| Crystal | Space group | Functional | Atomic volume [Å³ per atom] |
|---|---|---|---|
| Ba2O18Ru7 | P-1 | r²SCAN | 12 |
| Y4Pt3 | I-43d | r²SCAN | 24 |
| Li2CdCl4 | Imma | r²SCAN+rVV10 | 21 |
| GeO20Sb12 | I23 | r²SCAN | 15 |
| AlPtZr | P-62m | r²SCAN | 18 |
| ordered Ge0.125Si0.875 | P-43m | r²SCAN+rVV10 | 20 |
| BaGd2MgO5 | P4/mbm | r²SCAN | 14 |
| C64O64PbRu15 | C2/m | r²SCAN+rVV10 | 16 |